formula, system, functional, remark, result
low quartz (O2Si), "point defect Ge_Si, charge -1, spin 1/2, about C1 symmetry, nucleus: O with 2 Si at 1.60 to 1.63 Å, 3.29 Å from the atom with the most spin", hybrid DFT (HSE06), "a lower, rearranged state exists", isotropic ¹⁷O hyperfine coupling a -14.3 MHz; axial ¹⁷O hyperfine coupling b (A∥ = a + 2b) -1.14 MHz; quadrupole coupling eQVzz/h of ¹⁷O -5.67 MHz; field-gradient asymmetry η 0.15; net spin on the atom (in its Voronoi cell) 0.024 electrons; net s spin on the atom (in its PAW sphere) 0.002 electrons
baddeleyite-type HfO2, "point defect Ru_i, charge -1, spin 1/2, about C1 symmetry, nucleus: O with 4 Hf at 2.18 to 2.32 Å and 1 Ru at 2.28 Å, 2.28 Å from the atom with the most spin", r2SCAN on HSE06 geometries, this charge is never the stable one; in a test radical the isotropic part was over 25% off the all-electron value, isotropic ¹⁷O hyperfine coupling a -79.0 MHz; axial ¹⁷O hyperfine coupling b (A∥ = a + 2b) -12.5 MHz
corundum (Al2O3), "point defect Mg_Al, charge +1, spin 1, about C1 symmetry, nucleus: O with 4 Al at 1.88 to 2.04 Å, 6.87 Å from the atom with the most spin", DD-PBE0 on HSE06 geometries, -, isotropic ¹⁷O hyperfine coupling a -12.7 MHz; axial ¹⁷O hyperfine coupling b (A∥ = a + 2b) -13.9 MHz; quadrupole coupling eQVzz/h of ¹⁷O -1.06 MHz; net spin on the atom (in its Voronoi cell) 0.158 electrons